Task: estimate the DFT-r2SCAN result for hydrogen interstitial defect in a-In-Ti-O, In/Ti = 5/1 (155-atom supercell, sample 5) (remark: a learned potential made the glass; not checked against measurements).
Answer: mean energy over all O sites, relative to the most stable form found (charge +1) 0.95 eV and standard deviation of the energy over all O sites (charge +1) 0.35 eV

Task: estimate the DFT-r2SCAN result for interstitial hydrogen in amorphous indium gallium magnesium oxide (In:Ga:Mg = 1:1:1) (154-atom supercell, sample 6) (remark: a learned potential made the glass; not checked against measurements).
Answer: mean energy over all O sites, relative to the most stable form found (charge +1) 0.92 eV and standard deviation of the energy over all O sites (charge +1) 0.40 eV

Q: What does DFT-r2SCAN give for oxygen vacancy in amorphous In–Ga–Zn–O (In:Ga:Zn = 10:1:1) (177-atom supercell, sample 1) (remark: a learned potential made the glass; not checked against measurements)?
A: The mean energy over all O sites, relative to the most stable form found (charge +2, each only locally relaxed) is 1.60 eV.